crystal & space group & theory & remark & energy of mixing from NiCl2 and NiBr2 in the P21/c structure [meV/atom] \\
\hline
ordered NiBr$_{1.5}$Cl$_{0.5}$ & P1, no. 1 & Hartree-Fock & doubtful: it includes the strain energy of another functional's geometry & 1.833 \\